DFT results

tetragonal K3SbBi2O9 (P4/mmm, No. 123) by PET-OMat-S (machine-learned potential) → lowest optical phonon frequency at Γ (imaginary shown as negative) 61.13 cm-1
hexagonal Pt6SiGe2 (P-6, No. 174) by PET-OMat-S (machine-learned potential) → lowest optical phonon frequency at Γ (imaginary shown as negative) -51.81 cm-1
orthorhombic Co9Pd (Amm2, No. 38) by PET-OMat-S (machine-learned potential) → lowest optical phonon frequency at Γ (imaginary shown as negative) 128.3 cm-1
orthorhombic TaNb (Cmmm, No. 65), lattice parameters set to TaMo values by PET-OMat-S (machine-learned potential) → lowest optical phonon frequency at Γ (imaginary shown as negative) 127.3 cm-1
hexagonal diamond Si (P6_3/mmc, No. 194), under biaxial strain of +1% in the (10-10) plane, other dimensions fixed by spline MEAM (force field) → lowest optical phonon frequency at Γ (imaginary shown as negative) 169.2 cm-1
cubic CaB6 (Pm-3m, No. 221), lattice parameters set to LaB6 values by PET-MAD-S 1.6 (machine-learned potential) → lowest optical phonon frequency at Γ (imaginary shown as negative) 156.9 cm-1
tetragonal PbAs2Sb2O9 (I4/mmm, No. 139) by MACE-MPA-0 (machine-learned potential) → lowest optical phonon frequency at Γ (imaginary shown as negative) -267.4 cm-1
tetragonal InAlSb2 (P-4m2, No. 115) by CHGNet 0.3.0 (machine-learned potential) → lowest optical phonon frequency at Γ (imaginary shown as negative) 21.61 cm-1
tetragonal Ti3Ta3C4N2 (P4mm, No. 99) by PET-OMat-S (machine-learned potential) → lowest optical phonon frequency at Γ (imaginary shown as negative) 81.18 cm-1
cubic Al4Sb3N (P-43m, No. 215), lattice parameters set to Ga4Sb3N values by GGA-PBEsol → lowest optical phonon frequency at Γ (imaginary shown as negative) 59.59 cm-1
tetragonal CaSe2 (I4/mmm, No. 139), [001] axis strained uniaxially by +2% by PBE+D3(BJ) → lowest optical phonon frequency at Γ (imaginary shown as negative) 27.40 cm-1
tetragonal RhNiCuAl3 (P4mm, No. 99) by PET-OMat-S (machine-learned potential) → lowest optical phonon frequency at Γ (imaginary shown as negative) 113.7 cm-1
rhombohedral TiNb3C2N2 (R3m, No. 160) by PET-OMat-S (machine-learned potential) → lowest optical phonon frequency at Γ (imaginary shown as negative) 97.09 cm-1
BaZnF4 (Cmc21), +1% uniaxial strain along [100], other dimensions held by GGA-PBEsol → lowest optical phonon frequency at Γ (imaginary shown as negative) 48.55 cm-1, relative permittivity εr (electronic contribution, averaged over directions) 2.560, long-wavelength refractive index n∞ averaged over polarisation directions 1.600 [experimental value: unstrained BaZnF4 (Cmc21): refractive index 1.498 (single crystal, least principal value, along b axis (A21am setting))]
monoclinic GeSi2 (C2/m, No. 12), [100] axis strained uniaxially by +3.6% by MACE-MPA-0 (machine-learned potential) → lowest optical phonon frequency at Γ (imaginary shown as negative) 111.2 cm-1
rutile SnO2, under 5 GPa by GGA-PBEsol → lowest optical phonon frequency at Γ (imaginary shown as negative) 78.68 cm-1
WMoS4, nanosheet by rev-vdW-DF2 → lowest optical phonon frequency at Γ (imaginary shown as negative) 143.9 cm-1
Al2PAs (R3m) by r2SCAN+D3(BJ) → lowest optical phonon frequency at Γ (imaginary shown as negative) 94.78 cm-1
BaPbZr2O6 (Cm) by DFT-LDA → lowest optical phonon frequency at Γ (imaginary shown as negative) -40.74 cm-1
InGa4AlP6 (R3) by GFN1-xTB (tight binding) → lowest optical phonon frequency at Γ (imaginary shown as negative) 66.18 cm-1
tetragonal Ba2IrO4 (I4/mmm, No. 139), ε = +3% along [100], all other strain components zero by DFT-LDA → lowest optical phonon frequency at Γ (imaginary shown as negative) 94.18 cm-1
cubic La2ZnTiO6 (Fm-3m, No. 225) by SevenNet-0 (machine-learned potential) → lowest optical phonon frequency at Γ (imaginary shown as negative) -244.6 cm-1
CsCl-type RuSi (Pm-3m, No. 221), [110] axis strained uniaxially by -2% by GGA-PBE → lowest optical phonon frequency at Γ (imaginary shown as negative) 185.1 cm-1
tetragonal AgIn (P4/mmm, No. 123), (100)-plane biaxial strain: +0.5% by GGA-PBE → lowest optical phonon frequency at Γ (imaginary shown as negative) 74.10 cm-1